crystal, symmetry, case, theory, remark, substitution energy E_sub [eV]
tetragonal SrMnSb2, P4/nmm, "tin-for-antimony substitution (8-fold site), sublattice concentration 1/16", rVV10, not the ground state; doubtful: it includes the strain energy of another functional's geometry, 0.35
hexagonal TaB2, -, "cadmium-for-tantalum substitution, sublattice concentration 1/24", r2SCAN+SOC, -, 4.54
tetragonal Zr2TiIn, P4/mmm, "tantalum-for-zirconium substitution, sublattice concentration 1/16", DFT (PBEsol), -, 0.65
trigonal SiC, P3m1, "germanium-for-carbon substitution (site 1 of 5), sublattice concentration 1/35", AM05, doubtful: it includes the strain energy of another functional's geometry, 4.03
L10 VIr, -, "nickel-for-iridium substitution, sublattice concentration 1/16", PET-OMat-S (machine-learned potential), -, 0.63
orthorhombic TaW6Mo, Cmmm, "chromium-for-molybdenum substitution, sublattice concentration 1/4", SevenNet-l3i5 (machine-learned potential), -, 0.29
monoclinic GeCu2O4, C2/c, "lead-for-germanium substitution, sublattice concentration 1/4", DFT (r2SCAN), -, 2.84
tetragonal RhCu3, I4/mmm, "iron-for-copper substitution (site 1 of 2), sublattice concentration 1/24", PET-OMat-S (machine-learned potential), -, -0.05
tetragonal BaSrMn2O5, P4/mmm, "zinc-for-manganese substitution, sublattice concentration 1/8", hybrid DFT (HSE06), not the ground state; doubtful: it includes the strain energy of another functional's geometry, 1.67
cubic CoPt3, Pm-3m, "tantalum-for-cobalt substitution, sublattice concentration 1/8", hybrid DFT (HSE06), doubtful, -2.51
monoclinic VPt4, C2/m, "hafnium-for-vanadium substitution, sublattice concentration 1/6", DFT (PBEsol), -, -1.57
orthorhombic Cs2CdS2, Ibam, "gallium-for-cadmium substitution, sublattice concentration 1/6", r2SCAN+D4, doubtful: it includes the strain energy of another functional's geometry, 1.18
cubic PdAl2, Fm-3m, "scandium-for-aluminum substitution, sublattice concentration 1/16", r2SCAN+D3(BJ)-ATM, -, 0.04
hexagonal Hf4AuZnC2, P-6m2, "oxygen-for-carbon substitution, sublattice concentration 1/8", r2SCAN+D3(BJ)-ATM, -, -3.18
monoclinic Sc4GeTe4, C2/m, "bismuth-for-tellurium substitution (4-fold site), sublattice concentration 1/24", DFT (r2SCAN), -, 2.14
L12 Pd3Sn, Pm-3m, "silicon-for-tin substitution, sublattice concentration 1/8", DFT (r2SCAN), -, 0.65
chalcopyrite CuGaS2, I-42d, "I substituting for S, 1 in 16", hybrid DFT (HSE06), doubtful: it includes the strain energy of another functional's geometry, 2.88
orthorhombic InAl3N4, Cmmm, "cadmium-for-indium substitution, sublattice concentration 1/4", MACE-MPA-0 (machine-learned potential), -, 1.30
HfZrTi2S8, -, "antimony-for-titanium substitution in a sheet, sublattice concentration 1/6", hybrid DFT (HSE06), doubtful: it includes the strain energy of another functional's geometry, 4.32
Zr4CoNi3, Pmm2, "W substituting for Zr (next to 4 Co and 3 Ni), 1 in 16", DFT (PBEsol), -, 1.20
TiPdSi, Pnma, "Mg substituting for Ti, 1 in 8", TPSS, doubtful: it includes the strain energy of another functional's geometry, 1.44
Sn2Te2Se, -, "phosphorus-for-selenium substitution in a sheet, sublattice concentration 1/7", DFT (r2SCAN), doubtful, 0.79
Ta2WMoN4, P2/m, "Hf substituting for Ta (site 2 of 2), 1 in 8", DFT (r2SCAN), doubtful, -0.93
monoclinic CoVO4, C2/m, "titanium-for-vanadium substitution, sublattice concentration 1/6", hybrid DFT (HSE06), -, -0.05